thermal ALD of MoSi2 on Si-terminated tetragonal MoSi2(112) from Mo(N(CH3)2)4, then SiH3N(CH3)2, doses: 10 Pa for 2 s then 100 Pa for 10 s, with 5 s purges | a mean-field microkinetic model on r2SCAN+rVV10//rev-vdW-DF2 (worse than guessing on published processes) (remark: this model missed its lab check; growth from the precursor alone may be false; the model has no sink for the precursor's carbon, so any that stays limits growth; saturation is unsure, as dense layers rebuild the surface; unlimited, CVD-like growth from an endless supply of gas, with solid Si3N4 favoured) | net Mo growth per cycle at 200 °C: 0.39 atoms/nm² | net Si growth per cycle at 200 °C: 0.78 atoms/nm² | net Mo growth per cycle at 300 °C: 19 atoms/nm² | net Si growth per cycle at 300 °C: 38 atoms/nm²
CCC* dissociation into C2* and C* on Rh(111) | optB88-vdW//rev-vdW-DF2 (remark: the same calculation in rev-vdW-DF2 missed its lab check; the barrier may be too low, as DFT didn't follow the whole path) | activation energy from the adsorbed reactant: 1.23 eV
a free-standing (100) film of 6 cation layers cut from monoclinic (P21/c) HfO2, with 2 × (O added as a peroxide) on each face per 27 Å² cell | r2SCAN+rVV10 (remark: not checked against measurements; the k-mesh can miss a band edge) | average bulk-based EA of the two surfaces: 4.79 eV
the fourth transition state in the aqueous cleavage of the Si-N bond of Si(NH2)2F-N(SiH3)2 (a cluster model of silicon nitride) by water, 3 further explicit waters, in pure water, associative path; at this point: Si-O forms and H transfer | B3LYP-D4/C-PCM | Si-N bond distance (bond to the leaving group): 1.748 Å | imaginary frequency (absolute value): 59 cm^-1 | length of the forming Si–O bond: 2.839 Å | ∠(incoming group···central atom–leaving group): 173 °
low quartz (silicon(IV) oxide), interstitial gold, charge +2, spin 1/2, about C2 symmetry, nucleus: Si with 4 O at 1.59 to 1.66 Å, 3.33 Å from the atom with the most spin, mean of 2 alike | HSE06 hybrid DFT | N↑ − N↓ in the atom's Voronoi cell: -0.001 electrons | local p-channel spin population (PAW-sphere projection): -0.001 electrons
α-aluminium oxide (R-3c, #167), copper on the aluminum site, q = -2, Cu displaced from the lattice site after relaxation | GGA-PBEsol | smallest eigenvalue of the on-site force-constant matrix of Cu: 2.6 eV/Å² | on-site IFC of Cu (intermediate axis): 12.2 eV/Å² | largest eigenvalue of the on-site force-constant matrix of Cu: 12.2 eV/Å²
aqueous cleavage of the Si-N bond of Si(OSi(OH)3)(OH)2-NHSiH3 (a cluster model of nitride with silica on it) by HF2⁻, 3 additional explicit water molecules, 1 M etchant, associative pathway, not the lowest path found | ωB97M-V/SMD//B3LYP-D4 (remark: this method missed its lab check; ωB97M-V's Si-N barriers are far below those from measured etch rates) | Gibbs free energy barrier at 25 °C (largest rise from the reactants or any preceding minimum): 42.8 kJ/mol
gas-phase dissociative electron attachment e⁻ + SnH3Et → SnH3 + C2H5⁻ | PBE0-D3(BJ)//ωB97X-D3(BJ) (remark: not checked against measurements) | thermochemical onset at 0 K: 3.02 eV
Ga-P bond oxidation in an aqueous medium with H2O2 as the oxidizing agent (GaP represented by a Ga(OH)2(H2O)-PH2 cluster), 3 extra explicit H2O, [etchant] = 1 M, multistep oxidation pathway | LC-ωPBE-D3(BJ)/SMD//B3LYP-D4 (remark: this method missed its lab check; includes the metal's uptake of water; the metal may hold too few waters) | ΔGRC relative to isolated reactants (T = 25 °C): -6.8 kJ/mol | Gibbs energy of the first transition state relative to the separated reactants (P-O forms, O-O breaks and 2 H transfers, 25 °C): 132.0 kJ/mol | Gibbs energy of the first intermediate relative to the separated reactants (with the bond whole and no new group other than water on the metal after the oxidant has split, 25 °C): -332.4 kJ/mol | Gibbs energy at 25 °C of the second transition state, where the gallium–oxygen bond forms, referenced to infinitely separated reactants: -309.4 kJ/mol | Gibbs energy of the second intermediate relative to the separated reactants (with the bond whole and a new group other than water on the metal after the oxidant has split, 25 °C): -318.8 kJ/mol | product-complex free energy at 25 °C, referenced to the free reactants: -343.5 kJ/mol
dissociative ionization of gaseous HfCl2(OH)2 to HfCl2(OH)⁺ + OH + 2e⁻ by electron impact | ωB97M-V//ωB97X-D3(BJ) (remark: not checked against measurements) | thermochemical onset at 0 K: 13.08 eV
(2×2)-O_fcc/Ir(111) at θ_O = 0.25, intact adsorbed EtSH, 0.98 nm⁻² coverage | r2SCAN on r2SCAN+rVV10 geometries | work function with the adsorbate present: 4.60 eV
gas-phase dissociative ionization e⁻ + Te(NHMe)2 → Te(NHMe) + NHMe⁺ (rearranged) + 2 e⁻ | CCSD(T)//ωB97X-D3(BJ) (remark: not checked against measurements) | thermochemical onset at 0 K: 8.05 eV